First-principles data

Compound; Space group; Case; Method; Remark; Result
polar orthorhombic (Pca21) HfO2 with Ag on 6.25% of the cation sites and compensating vacancies on 4.69% of the O sites; -; stress-free, one quasi-random Hf30Ag2O61 cell, single domain, axis 1 the long one and 3 along the polarization as counted from fluorite; HSE06; not checked against measurements; "piezoelectric modulus e33 -0.64 C/m²; piezoelectric modulus e31 -0.12 C/m²; piezoelectric modulus e32 -1.31 C/m²; piezoelectric modulus e15 0.25 C/m²; piezoelectric modulus e24 0.72 C/m²"
hydroxylated hexagonal La2O3(0001), with 10.0 OH per nm²; -; band of the O-H stretch of OH bonded to three La (3 modes per cell) at the reacting site after the step O-H* + MoO2Cl2 → O-MoO2Cl* + HCl, 1.2 nm² cell; r²SCAN+rVV10; "not checked against measurements; one of several forms of this termination; the product may have lower forms"; infrared intensity I_⊥ (per cell, field perpendicular to the surface plane) 24 km/mol
diamond(111), with one H on each top C atom, after adsorbing 13.7 H per nm²; -; 0.88 nm² surface cell; HSE06//r²SCAN+rVV10; "a rebuilt layer, which a real surface needn't reach; r2SCAN+rVV10 missed its lab check on level shifts"; surface-modification-induced change in vacuum level relative to the electrostatic potential at the slab center -0.04 eV
borophosphosilicate glass with a 3:2:14 molar ratio of boron to phosphorus to silicon (model composition Si28B6P4O75); -; reaction B-O + HBr → B-Br + H-O of one molecule with one B-O bond, for one 1.38 Å B–O bond chosen for a low-energy transition state, attacked B bonded to 3 O, leaving O bonded to 1 B and 1 Si with a bond angle of 127°; PBE0-D3(BJ) on r²SCAN+rVV10 geometries; "the same calculation in r2SCAN+rVV10 missed its lab check on reaction energies; the glass is a bond-switching model"; energy change on reaction, starting from the free gas and the gas-free glass (negative when favoured) 0.06 eV
Zn_3/Si(100)-p(2×2), clean, asymmetric dimers; -; most stable configuration found, no reaction with the surface; PBEsol; "the same calculation in r2SCAN+rVV10 missed its lab check; may include a change of the surface itself"; "E_b = [n E_adatom/slab − E_cluster/slab − (n − 1) E_slab]/n 0.06 eV; energy cost of splitting off one atom as an isolated adatom 0.02 eV; formation energy per atom with respect to bulk metal 0.13 eV; binding energy per atom relative to free atoms (positive = bound) 1.45 eV"
subsurface O interstitial in NiSi(010) (Ni/Si termination); -; b < a < c, O adlayer at 5.2 nm⁻² (3/cell), most weakly held adatom, most stable site in the 2.15–4.3 Å depth range, coadsorbed atoms left on the surface; rev-vdW-DF2; metastable, as a structure with a displaced host atom lies lower; "largest shift in a host atom's position caused by all oxygen atoms in the cell 0.82 Å; host-lattice strain energy per cell due to all O atoms 2.18 eV"
the first transition state in the aqueous cleavage of the Si-O bond of SiF3-OSi(OH)3 (a cluster model of SiO2) by HF2⁻; -; "4 further explicit waters, etchant at 1 mol/L, associative path; at this point: Si-F forms and H transfer"; B3LYP-D4/C-PCM; -; "Si–O distance to the leaving group 1.595 Å; imaginary-mode frequency ν_i (magnitude) 197 cm^-1; forming Si–F bond distance 2.271 Å; attack angle relative to the bond to the leaving group 83 deg"
amorphous In-Ga-Zn-O (In:Ga:Zn = 2:1:3); -; "O atom (bonded to 1 In, 1 Ga and 1 Zn; to 2 In, 1 Ga and 1 Zn without the defect; 3.67 Å from the defect) at an O vacancy (charge +2; the missing O was bonded to 3 In and 1 Zn; nearest metals Zn at 2.1 Å, In at 2.2 Å, In at 2.4 Å, In at 2.6 Å and In at 3.5 Å)"; r2SCAN; "not checked against measurements; a learned potential made the glass; includes a lasting rearrangement of the glass; without the cell's charged background, about 0.2 eV higher per unit of positive charge; with the core hole its sign may differ"; "O 1s binding energy shift in the initial-state approximation, relative to the O mean in the pristine film 0.08 eV; O 1s binding energy shift in the initial-state approximation, relative to the same atom without the defect -0.43 eV"
inward diffusion of O on N-terminated ε-TaN (10-11); -; initial state: most stable subsurface site down to 2.15 Å, final state: most stable site 2.15–4.3 Å deep, moving atom: the most weakly adsorbed of 8 O per cell (9.5 nm⁻²), others remain adsorbed; RPBE on rescaled rev-vdW-DF2 geometries; "not checked against measurements; the layer reconstructs the surface, and other reconstructions may be lower; a whole plane shifted sideways, so it may depend on the slab's size; the saddle leads to a state with a displaced host atom"; effective barrier for the overall process, ZPE not included 2.21 eV
tin; No. 141; β-tin type, [001] shear on (010), remaining stresses relaxed to zero; r2SCAN; so low a stress is rough, and there may be a later peak; "true shear stress at a shear strain of 7.9% 1.42 GPa; true shear stress at a shear strain of 8.8% 1.03 GPa; true shear stress at a shear strain of 10.5% 0.95 GPa"
fluorinated wurtzite ZnO(10-10), with 11.9 F per nm²; -; ligand transfer F* + SiF2Cl2 → Cl* + SiF3Cl, which hands Cl to a top Zn atom (originally bonded to 4 F and 1 O), 1.34 nm² cell; RPBE//r²SCAN+rVV10; "not checked against measurements; the surface is metastable, as it has a lower form"; "adsorption energy before reaction (negative if bound) 0.33 eV; energy change of reaction, separated reactants to products after desorption -0.89 eV; reaction energy before product desorption, relative to the separated reactants -0.51 eV; product desorption energy -0.38 eV"
180° ferroelectric domain wall parallel to (010) in the polar orthorhombic (Pca2_1) phase of Hf0.821Ti0.179O2; -; tetragonal distortion of opposite sign in the two domains, polar layers at the same height, Pbca locally, 1 random configuration, cell size 168 sites; HSE06 on r²SCAN+rVV10 geometries; not checked against measurements; domain wall energy 12 mJ/m²